Calculations on CaCrF6 in R-3, #148 with HSE (remark: doubtful) yield a computed width of the largest electronic gap close to EF of 3.153 eV.

With GGA-PBEsol, we obtain for a (001) slab of Y2Sc2CSn2 in I4/mmm, #139 (15.5 Å film) a surface energy of 0.65 J/m^2.

Calculations on the Ge_{In} defect in Ni6In2N in Fm-3m, #225 (1 in 8) with SOGGA yield an electronic DOS in a window of about ±0.4 eV centered on the Fermi energy of 0.632 states/eV per atom.

With LDA, we obtain for the Sb_{Te} defect in Sn3S3Se2Te in P1, #1 (1 in 4) (remark: doubtful: it includes the strain energy of another functional's geometry) an energy of substitution of 0.56 eV.

With r²SCAN, we obtain for the V_{N}⁰ defect (next to 1 Al, 1 Ga and 2 In) in In3Ga2AlN6 in P2, #3 (24-atom cell, from the pure elements) a formation energy of 3.08 eV.

With HSE, we obtain for the As_{Te} defect (site 3 of 4) in Cd2SeTe in Cm, #8 (12.5% As) a computed width of the largest electronic gap close to EF of 0.863 eV and a computed energy gap between occupied and unoccupied states of 0.000 eV.

With optPBE-vdW, we obtain for Ag2SnGeSi2P6 in P1, #1 a ΔHf of -0.03 eV/atom.

With PET-MAD-S 1.6 (machine-learned potential), we obtain for Zr3Ti2N5 in Immm, #71 a ΔHf of -1.93 eV/atom.

Calculations on the Pt_{Pd} defect in ScPdP in P31m, #157 (1 in 9) with GGA-PBEsol (remark: doubtful: the average over energy may be far from the value at the Fermi level itself, and can even change the other way) yield an electronic DOS in a window of about ±0.4 eV centered on the Fermi energy of 0.287 states/eV per atom.

Calculations on Lu substituting for Cd in CdO in Fm-3m (25% Lu) with r²SCAN yield a lattice parameter a of 4.779 Å and a mean dopant-site bond length (CN = 6) of 2.390 Å.

With r²SCAN, we obtain for YCu6O8 in Fm-3m a lattice parameter a of 9.208 Å.

Calculations on the Sb_{Te} defect (site 1 of 5) in Zn7Se2Te5 in Cm, #8 (1 in 15) with r²SCAN yield an energy of substitution of 1.66 eV.

With GGA-PBEsol, we obtain for a (0001) slab of Fe4Co in P-3m1, #164 (19.2 Å film) a surface energy of 3.32 J/m^2.

Calculations on the (11-20) surface of Sr2AuN in R-3m (7.6 Å film) with HISS yield a valence band maximum below the vacuum level of 3.07 eV.

With r²SCAN, we obtain for a (0001) slab of Sr2PtSn6 in P-3m1, #164 (12.0 Å film) (remark: doubtful: the cells may differ in a second way, such as a distortion that only some of them made, so their differences needn't come from the stated change) an electronic DOS in a window of about ±0.2 eV centered on the Fermi energy of 0.534 states/eV per atom.

With GGA-PBEsol, we obtain for a (010) slab of YSc2CuAl3Ge2 in Amm2, #38 (17.7 Å film) an electronic DOS in a window of about ±0.2 eV centered on the Fermi energy of 0.470 states/eV per atom.

With LDA, we obtain for a neutral O interstitial in La7Bi2SbN2 in I4/mmm (24-atom cell, from the pure elements) (remark: doubtful: it includes the strain energy of another functional's geometry) a formation energy of -4.30 eV.

With HSE12+SOC, we obtain for a (010) slab of BiSO3F in P21/m, #11 (10.6 Å film) (remark: doubtful: it includes the strain energy of another functional's geometry) a surface energy of 0.25 J/m^2.

Calculations on Sr2Ni6Sn in C2/m, #12 with PET-OMat-S (machine-learned potential) yield a mean atomic volume of 17.1 Å³/atom.

With optPBE-vdW, we obtain for a (101) slab of NbSn2 in I4/mcm, #140 (4.3 Å film) a work function Φ of 4.44 eV.

With GGA-PBEsol, we obtain for a (010) slab of ReFeP in Pnma, #62 (7.5 Å film) a work function Φ of 4.96 eV.

Calculations on a sheet of orthorhombic Sb2Se3 in Pnma (2 layers) with HSE06@PBE yield a conduction band minimum below the vacuum level of 4.10 eV. Experiment gives Sb2Se3 (Pnma) an electron affinity of 4.15 eV.

Calculations on BaCo2Ga5 in Immm, #71 with GGA-PBEsol yield a Debye temperature from elastic wave velocities of 311.3 K.

Calculations on a (111) slab of fluorite cerium dioxide (6.2 Å film) with r²SCAN+SOC yield a conduction band minimum below the vacuum level of 4.47 eV. Measurements on CeO2 (Fm-3m) find an electron affinity of 4 eV (from conduction band minimum versus vacuum).

Calculations on the (100) surface of SrCrNiP2 in I-4m2 (7.6 Å film) with LDA (remark: doubtful) yield a work function Φ of 3.86 eV.

Calculations on the V_{As}⁰ defect in MgAu5As in P4/mmm, #123 (28-atom cell, from the pure elements) with GGA-PBEsol (remark: doubtful) yield a formation energy of 0.37 eV.

With optB88-vdW, we obtain for the Si_{Ge} defect (9-fold site) in LaRh6Ge4 in P-6m2, #187 (25% Si) an electronic DOS in a window of about ±0.4 eV centered on the Fermi energy of 0.395 states/eV per atom.

With r²SCAN, we obtain for a (10-10) slab of PdNiF6 in R-3, #148 (5.7 Å film) a largest atomic spin magnetic moment of 1.794 μ_B.

With r²SCAN+D3(BJ), we obtain for a (11-20) slab of rubidium hydrosulfide in R3m, #160 (12.9 Å film) a surface energy of 0.28 J/m^2.

With r²SCAN, we obtain for CsKCa2Sb2 in P4mm, #99 an average electron effective mass of 0.64 mₑ.

Calculations on a (001) slab of Ti2Ni3 in Cmcm, #63 (6.4 Å film) with HSE (remark: doubtful: it includes the strain energy of another functional's geometry) yield a surface energy of 1.99 J/m^2.

Calculations on Ta4NbGe in Amm2, #38 with GGA-PBEsol yield a ΔHf of -0.13 eV/atom.